DFT results

Within the study of a defect (r²SCAN+rVV10, against HSE06's band edges), the Be_Al defect in ZnAl₆As₄Se₄ (space group P4̄2₁m) is found to have a formation energy of the defect with the Fermi level at mid-gap, under growth conditions that favour it of 0.52 eV.
Within r2SCAN, BaAu₂O₄ (space group Pnma) is found to have a calculated band gap of 1.92 eV.